Within PET-OMat-S (machine-learned potential), orthorhombic MgMnPt2 in No. 47 (under uniaxial strain of +2.25% in the [110] direction) is found to have a volume of 15.5 Å³/atom.

rhombohedral Hf2Ti3Pt in No. 166 was studied in hybrid DFT (HSE06), where its volume equals 18.3 Å³/atom.

orthorhombic InSn2 in No. 58 was studied in PET-MAD-S 1.6 (machine-learned potential), where its volume equals 30.1 Å³/atom.

tetragonal Cu2ZnI4 in No. 121 was studied in DFT (PBEsol), where its volume equals 29.8 Å³/atom.

Within DFT (PBEsol), MoP2 in Cmc21 (-0.5% uniaxial strain along [100]) is found to have a volume of 14.3 Å³/atom.

Within DFT (r2SCAN), cubic Pd2InAl in No. 225 is found to have a volume of 15.9 Å³/atom.

Within hybrid DFT (HSE06), Hf5Mo in Cmmm is found to have a volume of 21.4 Å³/atom.

Within r²SCAN+D3(BJ), tetragonal YSbOS2 in No. 129 is found to have a volume of 20.2 Å³/atom.

Within DFT-LDA, hexagonal Sc2N in No. 186 is found to have a volume of 15.2 Å³/atom.

Within MACE-MPA-0 (machine-learned potential), In5Sn in Cmmm (remark: doubtful: it relaxed to a cell whose proportions differ from the given one's by over 8%) is found to have a volume of 27.3 Å³/atom.

Within hybrid DFT (HSE06), GaAl3AsP3 in P3m1 is found to have a volume of 21.1 Å³/atom.

Within HSE03, Be2SnGeP2As2 in C2 is found to have a volume of 19.8 Å³/atom.

orthorhombic Al3BP4 in No. 38 was studied in DFT (PBEsol), where its volume equals 18.1 Å³/atom.

Within mBEEF, ScRhZn3Cd in R3m is found to have a volume of 15.7 Å³/atom.

triclinic Ag3PdAuSn in No. 1 was studied in PET-OMat-S (machine-learned potential), where its volume equals 18.1 Å³/atom.

Within r²SCAN+D3(BJ), rhombohedral SrMg2As2O8 in No. 148 is found to have a volume of 11.9 Å³/atom.